Within RPBE//rev-vdW-DF2, N(CH3)3 loss from surface-bound Al(N(CH3)3), with both fragments remaining adsorbed, on Al/Ru-terminated RuAl(110) is found to have an activation barrier from the adsorbed reactant of 0.92 eV.